Simulation summary

Cu5 Pd4 (No. 71); DFT-HSE06; mean density of states in a window of roughly ±0.2 eV centred on EF: 0.241 states/eV per atom
Cd2 S2 Se1 Te3 Zn4 (No. 5); optPBE-vdW (remark: doubtful: it includes the strain energy of another functional's geometry); formation energy referenced to the C222 phases of CdZn2STe2 and CdZn2SSe2: 7.410 meV atom⁻¹
Ca1 F12 Sb2 (No. 5); SevenNet-l3i5+D3(BJ) (machine-learned potential) (remark: without LO-TO splitting); highest phonon wavenumber at q = 0 (without LO–TO splitting): 685 1/cm
Mn3Ga2Al2 (C2/m), (100) surface, 8.1 Å film; DFT-r2SCAN; net spin moment: 1.3 Bohr magnetons per atom
YLuO3 (R-3), (0001) surface, 14.9 Å film; DFT-r2SCAN; surface energy γ: 1.6 J/m2
CeSi2 (I41/amd), (110) surface, 10.0 Å film; DFT-r2SCAN; surface energy γ: 1.0 J/m2
C3 Cr1 Mo1 W1 (No. 156); DFT-PBEsol; mean density of states in a window of roughly ±0.2 eV centred on EF: 0.225 states/eV per atom; GH: 260.2 GPa; E_VRH: 634.4 GPa; elastic constant C11: 656.4 GPa; elastic constant C12: 225.1 GPa; elastic constant C13: 188.7 GPa
Hf2Zr2TaS10 (P-3m1), neutral S vacancy (site 5 of 5), 45-atom cell; rVV10; mean density of states in a window of roughly ±0.4 eV centred on EF: 0.389 states/eV per atom